## alpha-aluminum oxide, aluminum vacancy (VAl), in its lowest form at each charge
HSEsol results
remark: not checked against measurements
Ω_rel for q = -3 with EF at the valence-band maximum: 5.9 Å3
relaxation volume in charge state -3 with the Fermi level at the conduction band minimum: -17.9 Å3
sensitivity of the defect formation energy to biaxial tensile strain in the (001) plane, charge state -3, electron chemical potential at the VBM: -340 meV/%
formation energy change per unit tensile strain under [100] uniaxial stress, q = -3, EF at the valence band maximum: -120 meV/%

## Hf-substituted In2O3 (Ia-3, 6.25% of the In sublattice, dopant concentration 1.9×10²¹ cm⁻³), periodic array of neutral dopants, site beside 6 O, at the undoped r2SCAN lattice, site symmetry 2, no spin-orbit coupling
TASK on r2SCAN geometries results
remark: not checked against measurements
computed band gap of the pristine host: 2.665 eV

## adsorbate-free Rh(111), reaction OMe* → O* + CH3* (ligand's decomposition on a metal; following MeOH → OMe* + H), 0.99 nm² cell
transition-state theory on rev-vdW-DF2//r2SCAN+rVV10 results
remark: its electronic state is in doubt; r2SCAN+rVV10's magnetism here may be an artefact
log₁₀ of the first-order rate constant for barrier crossing at 100 °C, in s⁻¹: -4.6
log₁₀ of the first-order rate constant for barrier crossing at 200 °C, in s⁻¹: -0.9
log₁₀ of the first-order rate constant for barrier crossing at 300 °C, in s⁻¹: 1.6
log₁₀ of the first-order rate constant for barrier crossing at 400 °C, in s⁻¹: 3.3

## copper (Cu) (No. 225), substitutional Ti-P pair (both on Cu sites), 108-site supercell, 3.57 Å apart, on lattice sites 3.57 Å apart, sharing 4 host neighbours
RPBE on rescaled r2SCAN geometries results
remark: the same calculation in r2SCAN missed its lab check on indium's pairs in Cu and Ag
binding energy (positive for attraction): -0.050 eV

## e + TaCl4(OSiH3) → SiH3O + TaCl4+ + 2e (dissociative ionization, gas phase)
ωB97M-V//ωB97X-D3(BJ) results
remark: not checked against measurements
minimum energy thermochemically required for the reaction at 0 K: 11.88 eV

## As2Se3 (C2/m), interstitial C
HSE06 hybrid DFT results
remark: a lower state may be missing; this method missed its lab check
lowest stable net charge: -2 e

## amorphous InGaZnO4 (cooled at 270 K/ps), In atom (bonded to 5 O; to 6 O without the defect; 2.54 Å from the defect) at an O vacancy holding one H (charge -1; as H on metal; the missing O was bonded to 2 In and 1 Ga; nearest metals Zn at 1.7 Å, In at 2.0 Å, In at 2.5 Å, Zn at 3.0 Å and Ga at 3.5 Å)
r2SCAN meta-GGA results
remark: such values missed their lab check, which had only other elements; a learned potential made the glass; it may ionize in a larger cell; metals trap two of the electrons, and in HSE06 such forms are almost never as stable as charge +1
¹¹⁵In NMR quadrupolar coupling parameter C_Q: 208 MHz
electric-field-gradient (EFG) asymmetry η: 0.02

## a-Si3N4 with 4.3 NH2 sites and 4.3 NH sites per nm² of surface, C atom (in C6MoO6; bonded to O and Mo; 4.0 Å above the adsorbate-free surface's top heavy atom) of reacted Mo(CO)6 (turned into C6H2MoNO6 (with NH2 from the slab, on Si)), coverage 0.86 per nm²
HSE06 ΔSCF on r2SCAN+rVV10 geometries results
remark: not checked against measurements; one small patch, and a learned potential made the glass; the surface is metastable, as it has a lower form; other products may be lower
core-level C 1s binding-energy shift (relative to C bonded to O and Mo in gaseous hexacarbonylmolybdenum): -2.98 eV

## Zn adatom on bare AlN(10-10), unreacted with the surface
DFT (PBEsol) results
remark: the same calculation in r2SCAN+rVV10 missed its lab check
E_bind vs. free atom (> 0 if bound): 0.97 eV

## zinc-blende boron phosphide, hafnium-for-boron substitution (HfB), charge +1, Hf relaxed off the site
DFT (PBEsol) results
remark: from a small supercell, whose images affect the defect strongly
on-site IFC of Hf (softest axis): 9.6 eV/Å²
middle eigenvalue of the on-site force-constant matrix of Hf: 29.4 eV/Å²
maximum principal value of the onsite force-constant tensor Φii of the hafnium atom: 29.4 eV/Å²

## wurtzite GaN with Sc on 8.33% of the cation sites, (0001) film at 0% biaxial strain, one quasi-random Ga44Sc4N48 cell, single domain
r2SCAN meta-GGA results
remark: not checked against measurements
e33 piezoelectric coefficient: 0.92 C/m2
e31 piezoelectric coefficient: -0.44 C/m2
e15 piezoelectric coefficient: -0.27 C/m2
clamped-film piezoelectric coefficient e31,f: -0.71 C/m2

## dissociative electron capture by gaseous AuCl3 to give AuCl2 + Cl⁻
B2GP-PLYP-D3(BJ)//ωB97X-D3(BJ) results
remark: not checked against measurements
minimum energy thermochemically required for the reaction at 0 K: -2.22 eV

## acetic acid adsorbed on hydroxylated monoclinic ZrO2(-111), with 4.5 bridging OH per nm², coverage 0.75 per nm², intact
rev-vdW-DF2//r2SCAN+rVV10 results
remark: not checked against measurements; at best metastable, as a reacted form is lower in r2SCAN+rVV10; a bond of the surface opens
adsorption energy E_ads (negative = exothermic): -1.37 eV

## RP-phase Sr3Ti2O7 with 2 Hf_Ti per 2 f.u., lowest arrangement found, stress-free, space group Cc, the ideal Ruddlesden-Popper cell's axes a ≤ b, single domain at 0 K and fixed strain
r2SCAN+rVV10 with PBEsol's Born charges and ε∞ results
remark: this method missed its lab check; the cell is polar, so this may be a frozen ferroelectric's response
static relative permittivity εr (lowest principal value): 19.6
second-largest eigenvalue of the total (electronic + ionic) dielectric tensor: 65.3
static dielectric constant κ along the highest-permittivity principal axis: 90.1

## one Re atom on free-standing monolayer h-BN with a six-atom hole (one ring) whose 6 rim atoms each carry one H
HSE06+rVV10 on r2SCAN+rVV10 geometries results
remark: not checked against measurements; the path didn't fully converge; a trap on the path costs more to leave
cross-layer diffusion barrier starting at the landing site: 0.25 eV

## amorphous indium gallium zinc oxide with an atomic ratio of In:Ga:Zn = 4:1:1, O atom (neighbours In at 2.06 Å (which has 5 O), In at 2.10 Å (5 O), In at 2.13 Å (5 O); 2.61 Å from the defect) at an O vacancy (charge 0; the missing O was bonded to 2 In and 2 Ga; nearest metals Ga at 1.5 Å, Ga at 1.7 Å, In at 2.3 Å, In at 2.4 Å and Ga at 3.4 Å), 1 eV broadening, energy scale calibrated to ZnO's measured peak
r2SCAN with a full core hole results
remark: not checked against measurements; a learned potential made the glass; the structure isn't a minimum in HSE06
O K-edge XAS peak cross-section (1st of 2 peaks): 0.90 Mb
X-ray absorption cross-section σ at the 2nd of 2 O K-edge peaks: 0.68 Mb